AuInSnTe4 (I-4) by r2SCAN → CBM effective mass 0.07 m_e
BiHInTl (P3m1, #156) by r2SCAN → CBM effective mass 0.17 m_e
ordered MgS0.25Se0.75 (Pmm2, #25) by PBEsol → CBM effective mass 0.20 m_e
scheelite O4SrW (I4_1/a, #88), strained +3% in shear between [001] and [100] by PBEsol → CBM effective mass 2.93 m_e
W2CrS4Se2 (P3m1) by r²SCAN+rVV10 → CBM effective mass 1.48 m_e
Pb2SrTe3 (P-3m1, #164) by PBEsol → CBM effective mass 0.16 m_e
CdK2SiTe4 (Fmm2, #42) by PBEsol → CBM effective mass 0.42 m_e
Bi2CaS4 (I422, #97) by PBEsol (remark: doubtful: the gap is so narrow that the bands may be inverted) → CBM effective mass 0.29 m_e
C26H8Br2F14N2O4 (P-1, #2), at 1 GPa by r²SCAN+rVV10 → CBM effective mass 2.16 m_e
InSiTe3 (C2/m, #12) by rev-vdW-DF2 → CBM effective mass 0.45 m_e
Al3BInP5 (R3m, #160) by PBEsol (remark: doubtful: the gap is so narrow that the bands may be inverted) → CBM effective mass 0.19 m_e
In4MgO8Zn (Amm2, #38) by PBEsol → CBM effective mass 0.16 m_e
Ba3O9Ti2Zr (Pmm2, #25), +3% (010) biaxial strain, out-of-plane dimension fixed by LDA → CBM effective mass 0.73 m_e
AsCd6K3P5Rb3 (P31m, #157) by HSE06 → CBM effective mass 0.09 m_e
O2Sc (C2/m, #12), (001) plane strained biaxially by -1.2% by r²SCAN+D3(BJ) → CBM effective mass 1.50 m_e
H3PS4 (Cm, #8) by HSE06+D3 (remark: doubtful) → CBM effective mass 1.73 m_e
epsilon-In2S3, [11-20] axis strained by +1%, remaining dimensions unchanged by r2SCAN → CBM effective mass 0.10 m_e
C12H6S6 (C2/c, #15) by rVV10 → CBM effective mass 2.70 m_e
Cd3Zn2Se2Te3 (Imm2) by PBEsol → CBM effective mass 0.06 m_e
Cl6Na3Sc (R3, #146) by PBEsol (remark: doubtful) → CBM effective mass 5.68 m_e
YSc2In2N5 (R3m), +1.5% uniaxial strain along [0001] by r2SCAN → CBM effective mass 0.41 m_e
CoH6LiNa2 (Fm-3m, #225) by v2-sregTM → CBM effective mass 0.93 m_e
Ba2N4TiZr (P4mm, #99) by r²SCAN+rVV10 → CBM effective mass 0.33 m_e
RbInBiH (R3m) by r2SCAN (remark: doubtful: the gap is so narrow that the bands may be inverted) → CBM effective mass 0.02 m_e
Ag2CuPO4 (P1), -0.8% uniaxial strain along [001] by BEEF-vdW → CBM effective mass 0.91 m_e
CsMg3CdSb3 (Pmm2) by r2SCAN → CBM effective mass 0.24 m_e
BaCaHSb (P6_3mc, #186) by HSE06 → CBM effective mass 0.89 m_e
BaMg2Si2O7 (C2/c), -2% uniaxial strain along [100] by HSE06 → CBM effective mass 0.42 m_e
Be2Cd3S5 (Imm2, #44) by GLLB-SC → CBM effective mass 0.25 m_e
LaO6Sr2Ta (C2/m, #12), (001) plane strained biaxially by -3% by PBEsol → CBM effective mass 0.72 m_e
Al3Ga2P8Sc3 (Cmm2, #35), (001) plane strained biaxially by +1.6% by TPSS → CBM effective mass 0.36 m_e
PbSeTe2Zn2 (P3m1, #156) by r2SCAN → CBM effective mass 0.45 m_e